Calculated properties

Rb$_{2}$NaMnH$_{6}$ (P$\bar{3}$m1, trigonal), neutral point defect V$_{\mathrm{Mn}}$, 60-atom cell, from the pure elements
functional: PBEsol
E$_{form}$: 2.0 eV

Cu3In (P63/mmc), (0001) surface, 8.6 Å film
functional: PBEsol
surface energy per unit area: 1.2 J m⁻²

Sc$_{4}$InBiN$_{2}$ (11$\bar{2}$0) surface (P$\bar{6}$m2, hexagonal), 4.9 Å film
functional: r²SCAN
E$_{vac}$ − E$_{F}$: 3.5 eV

GeSiN2O (Pmm2), neutral Ge vacancy, 40-atom cell
functional: HSE06
calculated maximum gap around the Fermi energy: 2.110 eV
calculated HOMO-LUMO gap: 2.108 eV
total spin magnetic moment of the cell: 4 μB
maximum local spin moment: 0.779 μB

Nb3B2 (P4/mbm), Y substituting for Nb (6-fold site), 1 in 18
functional: vdW-DF2
mean density of states in a window of roughly ±0.4 eV centred on E$_{F}$: 0.391 states/eV per atom

VPd$_{14}$Ga (P4/mmm, tetragonal), neutral point defect Vac$_{\mathrm{Pd}}$ (site 3 of 5), 32-atom cell
functional: r²SCAN
avg. 1NN radial relaxation around the defect (+ outward, − inward): -0.040 Å
greatest distance moved by any host atom: 0.046 Å

Hf$_{3}$TaSe$_{8}$ (P2/m, monoclinic), 2D slab, 2 layers
functional: r2SCAN+D3(BJ)
cleavage energy: 0.4 J m⁻²

ordered K$_{0.6}$Na$_{0.4}$I (010) surface (Immm, orthorhombic), 13.7 Å film
functional: PBEsol
IP: 5.7 eV

NbNiAl$_{2}$ (I$\bar{4}$m2, tetragonal)
functional: HSE12
mean density of states in a window of roughly ±0.4 eV centred on E$_{F}$: 0.566 states/eV per atom

SrY$_{2}$Te$_{4}$ (010) surface (Cmcm, orthorhombic), 14.2 Å film
functional: HSE06
calculated energy gap: 0.5 eV

ordered ZnSe$_{0.5}$Te$_{0.5}$ (R3m, rhombohedral), neutral point defect Zn$_{\mathrm{Te}}$, 28-atom cell, from the pure elements
functional: PET-OMAD-S (machine-learned potential)
E$_{form}$: 3.2 eV

ThTa2O7 (P-1), neutral O vacancy (site 4 of 7), 40-atom cell
functional: r²SCAN
remark: doubtful: the result may have an error that comes from the set-up or the analysis
avg. 1NN radial relaxation around the defect (+ outward, − inward): 0.042 Å

Y$_{2}$PdGe (010) surface (Amm2, orthorhombic), 7.7 Å film
functional: r²SCAN
surface energy per unit area: 1.4 J m⁻²

W$_{3}$S$_{4}$Te$_{2}$ (Cm, monoclinic)
functional: rVV10
formation energy: -0.6 eV/atom

NiHfAs$_{2}$ (100) surface (P4/nmm, tetragonal), 3.8 Å film
functional: PBEsol
E$_{vac}$ − E$_{F}$: 5.2 eV

Mg$_{2}$CuAs$_{2}$O$_{8}$ (001) surface (P$\bar{1}$, triclinic), 18.6 Å film
functional: HSE06
mean nearest-neighbour (NN) spacing: 1.742 Å
vertical distance between the film's topmost and bottommost nuclei: 17.09 Å
shortest nearest-neighbor distance: 1.654 Å

rhombohedral As$_{2}$Te$_{3}$, 2D slab, 1 layer
functional: rVV10
average electron effective mass: 0.07 m₀

Pt$_{2}$Au (I4/mmm, tetragonal)
functional: PET-MAD-S 1.6 (machine-learned potential)
average volume per atom: 16 Å³/atom

Y2Pd4GaSn3 (P-4m2), neutral Sn vacancy (5-fold site), 30-atom cell
functional: HSE06
mean density of states in a window of roughly ±0.4 eV centred on E$_{F}$: 0.431 states/eV per atom

CuAu-type NbIr, point defect Zr$_{\mathrm{Nb}}$, 1 in 16
functional: PBEsol
mean density of states in a window of roughly ±0.4 eV centred on E$_{F}$: 0.827 states/eV per atom

BaInTeO$_{6}$ (P312, trigonal)
functional: PBEsol
mean density of states in a window of roughly ±0.4 eV centred on E$_{F}$: 0.736 states/eV per atom

cubic SrTiO$_{3}$ (Pm$\bar{3}$m, cubic), point defect Ba$_{\mathrm{Sr}}$, 1 in 8
functional: HSE06
calculated maximum gap around the Fermi energy: 3.330 eV
calculated HOMO-LUMO gap: 3.330 eV
lab value: undoped SrTiO3 (perovskite, Pm-3m): band gap = 3.1 eV (indirect)

CuSn$_{2}$As$_{3}$ (Cc, monoclinic)
functional: r²SCAN
average volume per atom: 26 Å³/atom

ScAuSnS2Se (Cmcm), Cl substituting for Se, 1 in 6
functional: r²SCAN
a-axis length: 3.856 Å
b: 14.32 Å
lattice constant c: 10.16 Å
average bond length at the dopant site (4 nearest neighbors): 2.829 Å
relative change in mean atomic volume: -0.640 %

SiO2 (Ibam)
functional: PBEsol
formation energy: -2.8 eV/atom
lab value: SiO2 (low quartz (α-quartz), P3121): formation enthalpy = -910.9 kJ/mol (298 K)

LaAuOS (Cmme, orthorhombic), neutral point defect V$_{\mathrm{O}}$, 32-atom cell, from the pure elements
functional: r²SCAN
E$_{form}$: 6.5 eV

CaZn$_{4}$Ge$_{3}$ (P4/mmm, tetragonal), neutral point defect V$_{\mathrm{Ca}}$, 32-atom cell
functional: r2SCAN+D3(BJ)
mean density of states in a window of roughly ±0.4 eV centred on E$_{F}$: 0.195 states/eV per atom

shcherbinaite (V$_{2}$O$_{5}$)
functional: SOGGA
reciprocal of the direction-averaged inverse hole effective mass: 3.857 m₀

Ta$_{4}$Cr$_{3}$ (P6/mmm, hexagonal), neutral point defect V$_{\mathrm{Ta}}$ (15-fold site), 28-atom cell
functional: PBEsol
mean density of states in a window of roughly ±0.4 eV centred on E$_{F}$: 0.991 states/eV per atom

Ti$_{5}$Mo$_{3}$N$_{4}$ (Pmm2, orthorhombic)
functional: r²SCAN
mean density of states in a window of roughly ±0.4 eV centred on E$_{F}$: 0.608 states/eV per atom

MnPt$_{2}$Zn$_{8}$ (Immm, orthorhombic)
functional: HISS
remark: not the ground state
calculated energy gap: 0.0 eV

Rh3CuAl4 (Pmmm), neutral Al vacancy (next to 4 Cu and 4 Rh), 32-atom cell
functional: BEEF-vdW
mean density of states in a window of roughly ±0.4 eV centred on E$_{F}$: 0.410 states/eV per atom